Computed values

formula & symmetry & method & atomic volume [Å³ per atom] \\
\hline
Zr3Nb3Ir2 & Pmm2 & hybrid DFT (HSE06) & 18.1 \\
NiAlAsSe & R3m & DFT (r2SCAN) & 20.5 \\